First-principles data

Crystal; Space group; Case; Theory; Remark; Result; lab value
paraelectric LiNbO3; R-3c; -; RPBE; doubtful; hole mass (harmonic mean over directions) 0.854 m_e; -
Hf2Zr2S5Se3; Cm; sheet, 1 layer; PBE+D3(BJ); -; hole mass (harmonic mean over directions) 0.199 m_e; -
ordered Cd0.5Zn0.5Br2; C2/m; -; GLLB-SC; doubtful; hole mass (harmonic mean over directions) 1.203 m_e; -
ordered Hf0.5Ti0.5S2; P2/m; -; PBEsol; doubtful: the gap is so narrow that the bands may be inverted; hole mass (harmonic mean over directions) 0.618 m_e; -
BaSrCa2Ti4O12; I4/mmm; -; r2SCAN; doubtful; hole mass (harmonic mean over directions) 1.191 m_e; -
HfZr2TiS6O2; C2; -; r2SCAN; -; hole mass (harmonic mean over directions) 0.753 m_e; -
ordered Mg0.2Zn0.8O; Cm; -; PBE+D3(BJ); -; hole mass (harmonic mean over directions) 0.561 m_e; -
Tl3AsSe2S; Cm; -; GLLB-SC; -; hole mass (harmonic mean over directions) 0.487 m_e; -
1T-hafnium diselenide; P-3m1; 2D sheet, thickness 1 layer; GLLB-SC; -; hole mass (harmonic mean over directions) 0.211 m_e; -
ordered Cs1.5Rb0.5Se3; Cm; -; PBE; -; "hole mass (harmonic mean over directions) 2.291 m_e; energy of mixing from Rb2Se3 and Cs2Se3 in the Cmc21 structure 5.551 meV/atom"; -
scandium aluminate (ScAlO3); R-3c; -; PBE; -; "hole mass (harmonic mean over directions) 0.922 m_e; highest zone-centre vibration of the computed cell 729.1 cm⁻¹"; -
α-platinum dioxide; P-3m1; 2D sheet, thickness 1 layer; r2SCAN+D3(BJ); doubtful; hole mass (harmonic mean over directions) 3.041 m_e; -
PdPtSe4O10; P-1; -; LDA; doubtful; hole mass (harmonic mean over directions) 1.647 m_e; -
1T-hafnium disulfide; -; -; GLLB-SC; -; hole mass (harmonic mean over directions) 0.728 m_e; -
2H ε-gallium selenide; -; 2D sheet, N = 4 layers; PBE+D3(BJ); -; hole mass (harmonic mean over directions) 1.790 m_e; -
GeBi2Te4; R-3m; 2D sheet, thickness 1 layer; rVV10; -; hole mass (harmonic mean over directions) 0.548 m_e; -
ordered Sc0.5Ga0.25Al0.25N; P4/mmm; -; PBEsol; -; "hole mass (harmonic mean over directions) 0.251 m_e; shear modulus (Hill average) 160.7 GPa; Young's modulus (Hill average) 388.0 GPa; elastic constant C11 466.0 GPa; elastic constant C12 70.08 GPa"; -
bismuth telluride (Bi2Te3); R-3m; -; revPBE+D3(BJ); -; hole mass (harmonic mean over directions) 0.062 m_e; hole mass = 0.21 m_e (300 K)
ordered Ge1.5SnSi0.5N4; R-3m; -; PBE; -; "hole mass (harmonic mean over directions) 0.920 m_e; shear modulus (Hill average) 125.4 GPa; Young's modulus (Hill average) 311.6 GPa; elastic constant C11 416.7 GPa; elastic constant C12 118.1 GPa; elastic constant C13 74.33 GPa"; -
ordered InTe0.5Se0.5; Cm; 2D sheet, N = 2 layers; r2SCAN+rVV10; -; hole mass (harmonic mean over directions) 2.314 m_e; -
ordered Sc0.5In0.5N; Pmmn; -; PBE; -; hole mass (harmonic mean over directions) 0.572 m_e; -
ordered In0.5Ga0.5S0.5Se0.5; P3m1; -; PBE+D3(BJ); -; hole mass (harmonic mean over directions) 0.247 m_e; -
B6P5N; P31m; -; LDA; -; hole mass (harmonic mean over directions) 0.392 m_e; -
InGa2Al2As5; R3m; -; PBE; doubtful: the gap is so narrow that the bands may be inverted; hole mass (harmonic mean over directions) 0.093 m_e; -
perovskite barium zirconium sulfide; Pnma; -; rev-vdW-DF2; doubtful; hole mass (harmonic mean over directions) 0.370 m_e; -
ordered GaSb0.4P0.4As0.2; P1; -; PBE; -; "hole mass (harmonic mean over directions) 0.071 m_e; energy of mixing from Ga5P4As and Ga5Sb4As in the I-4 structure 26.72 meV/atom"; -
ordered Ge1.5Si1.5N4; C2; -; PBEsol; doubtful; hole mass (harmonic mean over directions) 1.372 m_e; -
Si2As3PO14; P1; -; PBE; -; hole mass (harmonic mean over directions) 2.398 m_e; -
ordered In0.5Ga0.5S; P63mc; 2D sheet, thickness 1 layer; r2SCAN+D4; -; hole mass (harmonic mean over directions) 3.445 m_e; -
ordered CdTe0.75Se0.125S0.125; F-43m; -; PBEsol; -; "hole mass (harmonic mean over directions) 0.133 m_e; energy of mixing from Cd4Te3Se and Cd4Te3S in the P-43m structure 0.706 meV/atom"; -
Hf2ZrS6; C2/m; -; PBE; -; hole mass (harmonic mean over directions) 0.663 m_e; -
YScTaNbO8; C2; -; PBE; -; "hole mass (harmonic mean over directions) 2.012 m_e; energy of mixing from Y2TaNbO8 and Sc2TaNbO8 in the C2 structure 11.15 meV/atom"; -